DFT results

formula; symmetry; functional; mean interatomic distance between tin and its 8 nearest neighbouring atoms [angstrom]
Ir6SnGe2B6; Fmmm; r²SCAN; 2.764